Simulation summary

| Formula | Case | Functional | Remark | Initial-state energy on the reaction path, measured from the bare neutral dangling bond and isolated H2S [eV] | FS energy referenced to the separated reactants, neutral dangling bond and gas-phase H2S [eV] |
|---|---|---|---|---|---|
| a Ga dangling bond (backed by three N) near the interface of SiO2 on the polar faces of GaN | 0.7 Å into the GaN from interface 1, the Ga face, (0001), of GaN against SiO2, total charge 0, reaction: among the atoms of Ga• + H2S, a step that breaks Ga-O, Ga-O and S-H and forms Ga-H and Ga-S | HSE06 | one path at one site in one model; not checked against measurements | 0.98 | -0.16 |